Calculated properties

- ZrCp(NMe2)3 adsorbed on amorphous SiO2 with 4.1 OH per nm², molecularly adsorbed at 0.69 per nm²: r2SCAN+rVV10 in VASP (remark: this method missed its lab check; one small patch, and a learned potential made the glass; the surface is metastable, as it has a lower form; at best metastable, as a reacted form is lower in r2SCAN+rVV10) adsorption energy, defined as E(adsorbate/surface) − E(surface) − E(free adsorbate) -1.40 eV
- HCHO adsorbed at the bare (-111) face of monoclinic HfO2, molecularly adsorbed at 0.76 per nm²: r2SCAN+rVV10 (remark: a bond of the surface opens) adsorption energy, defined as E(adsorbate/surface) − E(surface) − E(free adsorbate) -1.94 eV
- Mo(NtBu)2(NMe2)2 adsorbed on Si(100)-(2×1), with one H on each dimer atom, molecularly adsorbed at 0.42 per nm²: RPBE-D3//r2SCAN+rVV10 (remark: not checked against measurements) adsorption energy, defined as E(adsorbate/surface) − E(surface) − E(free adsorbate) -0.63 eV